Simulation summary

Crystal  Symmetry  Functional  Result
CsB3O5F2H2  P21/c  r2SCAN  Vzz at the Cs nucleus -1.71 ×10²¹ V/m²; electric field gradient asymmetry η at the cesium nucleus 0.15; modulus of the cesium nuclear quadrupole coupling e²Qq/h 0.142 MHz; highest ν_NQR(Cs) 0.030 MHz
Fe4DyBaO7  P21  r²SCAN+U  Vzz at the Ba nucleus -8.27 ×10²¹ V/m²; electric field gradient asymmetry η at the barium nucleus 0.35; modulus of the barium nuclear quadrupole coupling e²Qq/h 47.2 MHz; highest ν_NQR(Ba) 24.1 MHz
ScMn2CP  Cmcm  r2SCAN  Vzz at the Sc nucleus 3.64 ×10²¹ V/m²; electric field gradient asymmetry η at the scandium nucleus 0.01; modulus of the scandium nuclear quadrupole coupling e²Qq/h 19.4 MHz; highest ν_NQR(Sc) 4.15 MHz; Vzz at the Mn nucleus 3.16 ×10²¹ V/m²; electric field gradient asymmetry η at the manganese nucleus 0.58
RbCuF5  P4/mmm  r2SCAN  Vzz at the Rb nucleus 0.80 ×10²¹ V/m²; electric field gradient asymmetry η at the rubidium nucleus 0.00; modulus of the rubidium nuclear quadrupole coupling e²Qq/h 2.57 MHz; highest ν_NQR(Rb) 1.29 MHz; Vzz at the Cu nucleus -6.27 ×10²¹ V/m²; electric field gradient asymmetry η at the copper nucleus 0.00
PtRbTeO6  P312  r2SCAN  Vzz at the Rb nucleus -6.99 ×10²¹ V/m²; electric field gradient asymmetry η at the rubidium nucleus 0.11; modulus of the rubidium nuclear quadrupole coupling e²Qq/h 22.6 MHz; highest ν_NQR(Rb) 11.3 MHz; Vzz at the Te nucleus 10.8 ×10²¹ V/m²; electric field gradient asymmetry η at the tellurium nucleus 0.22
La3Fe3Ga  Cmcm  r2SCAN  Vzz at the Ga nucleus 5.39 ×10²¹ V/m²; electric field gradient asymmetry η at the gallium nucleus 0.53; modulus of the gallium nuclear quadrupole coupling e²Qq/h 22.3 MHz; highest ν_NQR(Ga) 11.7 MHz
Sn4Fe2Y3  P-1  r2SCAN  Vzz at the Fe nucleus 3.72 ×10²¹ V/m²; electric field gradient asymmetry η at the iron nucleus 0.53
La8CoRh2Cu  P2/m  r2SCAN  Vzz at the Cu nucleus 5.21 ×10²¹ V/m²; electric field gradient asymmetry η at the copper nucleus 0.95; modulus of the copper nuclear quadrupole coupling e²Qq/h 27.7 MHz; highest ν_NQR(Cu) 15.8 MHz
Ba3Si2P4  C2/c  r²SCAN+rVV10  Vzz at the Si nucleus -2.21 ×10²¹ V/m²; electric field gradient asymmetry η at the silicon nucleus 0.92
AlAu6La  P4/mmm  r2SCAN  Vzz at the La nucleus 6.54 ×10²¹ V/m²; electric field gradient asymmetry η at the lanthanum nucleus 0.00; modulus of the lanthanum nuclear quadrupole coupling e²Qq/h 32.6 MHz; highest ν_NQR(La) 6.98 MHz; Vzz at the Al nucleus 0.14 ×10²¹ V/m²; electric field gradient asymmetry η at the aluminum nucleus 0.00
IrRhSr2Si2  P-4m2  r²SCAN+rVV10  Vzz at the Si nucleus -0.70 ×10²¹ V/m²; electric field gradient asymmetry η at the silicon nucleus 0.56
V2TiO7  Pa-3  r2SCAN  Vzz at the Ti nucleus 0.00 ×10²¹ V/m²; Vzz at the V nucleus 2.22 ×10²¹ V/m²; electric field gradient asymmetry η at the vanadium nucleus 0.00; modulus of the vanadium nuclear quadrupole coupling e²Qq/h 2.79 MHz; highest ν_NQR(V) 0.597 MHz
Ti3MgO6  R-3  r²SCAN+U  Vzz at the Mg nucleus 0.60 ×10²¹ V/m²; electric field gradient asymmetry η at the magnesium nucleus 0.00; modulus of the magnesium nuclear quadrupole coupling e²Qq/h 2.87 MHz; highest ν_NQR(Mg) 0.862 MHz; Vzz at the O nucleus 1.66 ×10²¹ V/m²; electric field gradient asymmetry η at the oxygen nucleus 0.20
Zr2WRu5B2  P4/mbm  r2SCAN  Vzz at the Zr nucleus -2.98 ×10²¹ V/m²; electric field gradient asymmetry η at the zirconium nucleus 0.31; modulus of the zirconium nuclear quadrupole coupling e²Qq/h 12.7 MHz; highest ν_NQR(Zr) 3.73 MHz; Vzz at the W nucleus -1.62 ×10²¹ V/m²; electric field gradient asymmetry η at the tungsten nucleus 0.00
IrPbRbBr6  P-31c  r²SCAN+rVV10  Vzz at the Br nucleus 36.6 ×10²¹ V/m²; electric field gradient asymmetry η at the bromine nucleus 0.52; modulus of the bromine nuclear quadrupole coupling e²Qq/h 273 MHz; highest ν_NQR(Br) 143 MHz
Sn2In2Ca  Cmcm  r2SCAN  Vzz at the Ca nucleus 0.71 ×10²¹ V/m²; electric field gradient asymmetry η at the calcium nucleus 0.08; modulus of the calcium nuclear quadrupole coupling e²Qq/h 0.698 MHz; highest ν_NQR(Ca) 0.150 MHz
C16H30NiO6  P-1  r²SCAN+rVV10  Vzz at the Ni nucleus 6.16 ×10²¹ V/m²; electric field gradient asymmetry η at the nickel nucleus 0.25; modulus of the nickel nuclear quadrupole coupling e²Qq/h 24.1 MHz; highest ν_NQR(Ni) 12.2 MHz
HfMnBr6  P-31c  r²SCAN+U+rVV10  Vzz at the Mn nucleus 0.129 ×10²¹ V/m²; electric field gradient asymmetry η at the manganese nucleus 0.00; modulus of the manganese nuclear quadrupole coupling e²Qq/h 1.03 MHz; highest ν_NQR(Mn) 0.309 MHz; Vzz at the Hf nucleus -0.69 ×10²¹ V/m²; electric field gradient asymmetry η at the hafnium nucleus 0.00
MnNiSe2  P4/mmm  r²SCAN+rVV10  Vzz at the Ni nucleus 0.68 ×10²¹ V/m²; electric field gradient asymmetry η at the nickel nucleus 0.97; modulus of the nickel nuclear quadrupole coupling e²Qq/h 2.65 MHz; highest ν_NQR(Ni) 1.52 MHz; Vzz at the Mn nucleus -0.22 ×10²¹ V/m²; electric field gradient asymmetry η at the manganese nucleus 0.08
BiAu4Ba2Sb3  P-4m2  r²SCAN+rVV10  Vzz at the Ba nucleus 1.44 ×10²¹ V/m²; electric field gradient asymmetry η at the barium nucleus 0.33; modulus of the barium nuclear quadrupole coupling e²Qq/h 8.23 MHz; highest ν_NQR(Ba) 4.19 MHz; Vzz at the Bi nucleus -56.6 ×10²¹ V/m²; electric field gradient asymmetry η at the bismuth nucleus 0.00
PtMn2Ba4O10  Cmce  r²SCAN+U  Vzz at the Mn nucleus -1.15 ×10²¹ V/m²; electric field gradient asymmetry η at the manganese nucleus 0.81; modulus of the manganese nuclear quadrupole coupling e²Qq/h 9.18 MHz; highest ν_NQR(Mn) 2.51 MHz
Zn2As2O7  C2/c  r2SCAN  Vzz at the Zn nucleus 4.99 ×10²¹ V/m²; electric field gradient asymmetry η at the zinc nucleus 0.54; modulus of the zinc nuclear quadrupole coupling e²Qq/h 14.7 MHz; highest ν_NQR(Zn) 4.20 MHz; Vzz at the As nucleus 12.7 ×10²¹ V/m²; electric field gradient asymmetry η at the arsenic nucleus 0.33
h-MnYO3  P63cm  r²SCAN+U  Vzz at the Mn nucleus -0.76 ×10²¹ V/m²; electric field gradient asymmetry η at the manganese nucleus 0.55; modulus of the manganese nuclear quadrupole coupling e²Qq/h 6.09 MHz; highest ν_NQR(Mn) 1.74 MHz
WTaSr2O6  Fm-3m  r²SCAN+U  Vzz at the Sr nucleus -0.022 ×10²¹ V/m²; electric field gradient asymmetry η at the strontium nucleus 0.00; modulus of the strontium nuclear quadrupole coupling e²Qq/h 0.159 MHz; highest ν_NQR(Sr) 0.027 MHz; Vzz at the W nucleus -0.41 ×10²¹ V/m²; electric field gradient asymmetry η at the tungsten nucleus 0.00
Sn2CaGeTe4  P2/m  r²SCAN+rVV10  Vzz at the Ca nucleus -0.32 ×10²¹ V/m²; electric field gradient asymmetry η at the calcium nucleus 0.96; modulus of the calcium nuclear quadrupole coupling e²Qq/h 0.313 MHz; highest ν_NQR(Ca) 0.060 MHz; Vzz at the Ge nucleus 1.19 ×10²¹ V/m²; electric field gradient asymmetry η at the germanium nucleus 0.33
Hf2Ti4In2N  I4/mmm  r2SCAN  Vzz at the N nucleus 0.22 ×10²¹ V/m²; electric field gradient asymmetry η at the nitrogen nucleus 0.51; modulus of the nitrogen nuclear quadrupole coupling e²Qq/h 0.106 MHz; highest ν_NQR(N) 0.093 MHz
NbBr2F2  Immm  r²SCAN+rVV10  Vzz at the Nb nucleus -14.2 ×10²¹ V/m²; electric field gradient asymmetry η at the niobium nucleus 0.13; modulus of the niobium nuclear quadrupole coupling e²Qq/h 110 MHz; highest ν_NQR(Nb) 18.3 MHz; Vzz at the F nucleus 0.77 ×10²¹ V/m²; electric field gradient asymmetry η at the fluorine nucleus 0.05
AlMn5Nb4  P4/mmm  r2SCAN  Vzz at the Al nucleus -0.67 ×10²¹ V/m²; electric field gradient asymmetry η at the aluminum nucleus 0.00; modulus of the aluminum nuclear quadrupole coupling e²Qq/h 2.38 MHz; highest ν_NQR(Al) 0.714 MHz
TlCs2SbBr6  P21/c  r²SCAN+rVV10  Vzz at the Sb nucleus 0.55 ×10²¹ V/m²; electric field gradient asymmetry η at the antimony nucleus 0.77; modulus of the antimony nuclear quadrupole coupling e²Qq/h 7.27 MHz; highest ν_NQR(Sb) 2.00 MHz
In3Pt2PdMg3  P-62m  r2SCAN  Vzz at the Mg nucleus -0.78 ×10²¹ V/m²; electric field gradient asymmetry η at the magnesium nucleus 0.70; modulus of the magnesium nuclear quadrupole coupling e²Qq/h 3.77 MHz; highest ν_NQR(Mg) 1.05 MHz; Vzz at the Pd nucleus 5.34 ×10²¹ V/m²; electric field gradient asymmetry η at the palladium nucleus 0.00
PdCaGeO5  C2/c  r2SCAN  Vzz at the Ca nucleus 6.37 ×10²¹ V/m²; electric field gradient asymmetry η at the calcium nucleus 0.24; modulus of the calcium nuclear quadrupole coupling e²Qq/h 6.28 MHz; highest ν_NQR(Ca) 1.34 MHz; Vzz at the Ge nucleus 2.82 ×10²¹ V/m²; electric field gradient asymmetry η at the germanium nucleus 0.20
BaTi(PO4)2  P-3m1  r2SCAN  Vzz at the Ba nucleus -0.81 ×10²¹ V/m²; electric field gradient asymmetry η at the barium nucleus 0.00; modulus of the barium nuclear quadrupole coupling e²Qq/h 4.61 MHz; highest ν_NQR(Ba) 2.30 MHz; Vzz at the Ti nucleus -0.21 ×10²¹ V/m²; electric field gradient asymmetry η at the titanium nucleus 0.00